First-principles data

## a Ge vacancy near the interface of pseudomorphic Si0.75Ge0.25 on Si(001), 3.4 Å into the Si0.75Ge0.25 from interface 1, at a site bonded to 2 Ge + 2 Si
TASK results
remark: one site in one model; includes a wider rearrangement of the stack; the same calculation in HSE06 missed its lab check
trap energy E_T − E_V for the 0/-1 transition, with respect to the Si₀.₇₅Ge₀.₂₅ valence band: 0.28 eV
trap energy E_T − E_V for the -1/-2 transition, with respect to the Si₀.₇₅Ge₀.₂₅ valence band: 0.52 eV

## decomposition of chemisorbed OH into hydrogen and oxygen adatoms on Rh(211) pre-covered with 7.5 oxygen atoms per nm², 1.07 nm² cell
harmonic transition-state theory on rev-vdW-DF2 results
remark: this method missed its lab check on clean surfaces' barriers
log10 k_fwd (s⁻¹) at 200 °C: 2.1
log10 k_fwd (s⁻¹) at 300 °C: 4.0
log10 k_fwd (s⁻¹) at 400 °C: 5.4
log10 of the reverse rate constant in s⁻¹ at 300 °C, per site at unit coverages: 11.0